First-principles data

With r2SCAN meta-GGA, we obtain for K2Sn2O3 (Pmmn) a density-of-states mass of the electrons of 0.70 mₑ, an electron mass in the lightest direction of 0.28 mₑ, an electron mass in the heaviest direction of 1.03 mₑ, an electrons' distance to the next band at their edge of 0.05 eV, a density-of-states mass of the holes of 0.27 mₑ and a hole mass in the lightest direction of 0.21 mₑ.

With r2SCAN+rVV10, we obtain for Ga2S3 (C2/m, No. 12) a density of 4.07 g/cm³, an energy above competing phases of 92 meV/atom and a cohesive energy of 3.78 eV/atom. When Ga2S3 (Cc) is measured, the density is 3.65 g/cm³ (298 K) and the cohesive energy is 3.92 eV per atom (heats of formation).

Calculations on Ba2CdWO6 (P-3m1) with a calculation of effective masses (r2SCAN on HSE06's structure, without spin-orbit coupling) yield a mean hole mass in r2SCAN of 4.86 mₑ, a density-of-states mass of the electrons of 3.54 mₑ, an electron mass in the lightest direction of 0.63 mₑ, an electron mass in the heaviest direction of 19.89 mₑ, an electrons' distance to the next band at their edge of 0.73 eV and a density-of-states mass of the holes of 9.85 mₑ.

Calculations on HgNa2O2 (I4/mmm, No. 139) with r2SCAN meta-GGA (remark: without LO-TO splitting) yield a top optical phonon of 632 cm-1.

With r2SCAN meta-GGA, we obtain for O11Pb2Rb2Si4 (C2, No. 5) a density of 4.40 g/cm³, an energy above competing phases of 19 meV/atom and a cohesive energy of 5.53 eV/atom.

With Boltzmann transport with scattering in proportion to the density of states (r2SCAN's bands fitted to HSE06's, with spin-orbit coupling), we obtain for Ag3KNa2Sb2 (R-3m, No. 166) (temperature: 600, bands: hse06, doping: 20) a Seebeck coefficient with 10²⁰ electrons per cm³ at 600 K, with scattering in proportion to the density of states of -77 μV/K and a Seebeck coefficient with 10²⁰ holes per cm³ at 600 K, with scattering in proportion to the density of states of 33 μV/K.

With r2SCAN+rVV10, we obtain for AsBrGa (P-3m1, No. 164) a density of 4.57 g/cm³, an energy above competing phases of 39 meV/atom and a cohesive energy of 3.09 eV/atom.

With r2SCAN+rVV10, we obtain for ClMnNa2Sb (P4/nmm, No. 129) (remark: or more) an electron mass in the heaviest direction of 50 mₑ and a hole mass in the heaviest direction of 50 mₑ.

With r2SCAN+rVV10 with independent particles and HSE06's gap, at 589 nm, we obtain for NaCaTaS4 (Pnma) a birefringence at 589 nm, if that lies below the direct gap of 0.115 and a refractive index at 589 nm, if that lies below the direct gap of 2.26.

With r2SCAN meta-GGA, we obtain for Hg2MoO4 (Cmcm, No. 63) a mean electron mass of 0.90 m_e.

With r2SCAN meta-GGA, we obtain for CsN2V (Fd-3m, No. 227) a density-of-states mass of the electrons of 0.71 mₑ, an electron mass in the lightest direction of 0.38 mₑ, an electron mass in the heaviest direction of 0.38 mₑ, an electrons' distance to the next band at their edge of 0.00 eV, a density-of-states mass of the holes of 2.94 mₑ and a hole mass in the lightest direction of 0.32 mₑ.

With r2SCAN, averaged at 300 K, we obtain for rhombohedral In2S4Zn a mean hole mass of 0.83 mₑ.